Computed values

Within r2SCAN, the (11-20) face of Pb4CuV3O12 in P-3 (remark: perhaps lowered by a distortion) is found to have a specific surface energy of 0.31 J m-2.
Within r2SCAN, the (010) face of BaSrTi2Si2O10 in Pc is found to have a specific surface energy of 1.04 J m-2.
Within r2SCAN, the (010) surface of Cu2HgSiSeS3 in Cm is found to have a specific surface energy of 0.49 J m-2.
Within r2SCAN, the (2-1-13) face of SrLa7Zr6N14 in R-3 is found to have a specific surface energy of 1.06 J m-2.
The (102) surface of MgCd2ZnTe4 in I-4 was studied in r2SCAN, where its specific surface energy equals 0.31 J m-2.
Within r2SCAN, the (118) face of Sc2NiAl4Ge2 in I4/mmm (spin polarization neglected) is found to have a specific surface energy of 1.23 J m-2.
The (21-31) face of Sr3CaZrO6 in R-3c was studied in r2SCAN, where its specific surface energy equals 1.10 J m-2.
The (10-1) surface of realgar (As4S4) in P21/c was studied in r2SCAN+rVV10, where its specific surface energy equals 0.18 J m-2.
The (001) face of NaLiTeS3 in P21/c was studied in r2SCAN, where its specific surface energy equals 0.23 J m-2.
Within r2SCAN+U, the (211) face of Cu3Ge2Ta2O12 in Pn-3 (remark: may be polar) is found to have a specific surface energy of 1.55 J m-2.
The (0001) face of CuAs in P63/mmc was studied in r2SCAN, where its specific surface energy equals 0.67 J m-2.
The (130) face of Ca9Bi2Te6 in Cmc21 was studied in r2SCAN+rVV10, where its specific surface energy equals 0.51 J m-2.
Within r2SCAN+rVV10, the (121) face of defect chalcopyrite ZnAl2Se4 is found to have a specific surface energy of 0.76 J m-2.
Within r2SCAN+rVV10, the (20-23) surface of HoErOs4 in P63mc is found to have a specific surface energy of 2.79 J m-2.
The (100) face of La4Si2O8NF in P21 was studied in r2SCAN, where its specific surface energy equals 0.98 J m-2.
The (211) face of Sc2C in Fd-3m was studied in r2SCAN, where its specific surface energy equals 1.73 J m-2.
Within r2SCAN+rVV10, the (0001) face of ordered PdTe1.5S0.5 in P63mc is found to have a specific surface energy of 0.29 J m-2.
The (010) face of La2Ru3Ge5 in Ibam was studied in r2SCAN, where its specific surface energy equals 1.12 J m-2.
Within r2SCAN, the (021) face of Zn2I2BrCl in Cmc21 is found to have a specific surface energy of 0.11 J m-2.
Within r2SCAN+rVV10, the (111) face of CuSbAs2 in I-42d is found to have a specific surface energy of 0.64 J m-2.
The (100) surface of TiIrGa5 in P4/mmm was studied in r2SCAN, where its specific surface energy equals 0.87 J m-2.
Within r2SCAN, the (0001) face of NaTi2O3 in P-3m1 is found to have a specific surface energy of 0.78 J m-2.
The (016) face of Cd6ZnSb2Te4 in C2/c was studied in r2SCAN+rVV10, where its specific surface energy equals 0.39 J m-2.
The (10-15) surface of Hf2Zr5B4N4 in P3m1 was studied in r2SCAN, where its specific surface energy equals 2.22 J m-2.